DFT results

Task: estimate the PBE+D3 result for an ultrathin sheet of BiSbN₂F₂.
Answer: ionization energy 6.4 eV

Task: estimate the LAK result for AlNaCs₂Cl₆ (space group Fm-3m, cubic).
Answer: calculated band gap 5.1 eV

Task: estimate the PBE result for CdSnS₂ (space group P4/mmm, tetragonal) (remark: doubtful).
Answer: mean Fermi velocity 7.108 10⁵ m/s

Task: estimate the LDA (VWN) result for Ti₃CN₂ (space group Fmmm, orthorhombic).
Answer: density of states within about 0.4 eV of the Fermi level 0.343 states/eV per atom

Q: What does GW (G₀W₀@PBE) give for HfSiO4 (space group I-4m2)?
A: The calculated band gap is 6.2 eV.
In the lab, HfSiO4 (amorphous) shows a band gap of 6.0 eV.

Task: estimate the PBE+D3 result for Zn₂Mg₃O₅ (space group I4/mmm, tetragonal) (at p = 20 GPa).
Answer: volume 9 Å³ per atom

Q: What does PBEsol give for Ba2ZrPbO6 (space group Fm-3m)?
A: The electron effective mass is 0.35 electron masses.

Task: estimate the PBE result for Pb5SeTe4 (space group I4/mmm).
Answer: volume 34 Å³ per atom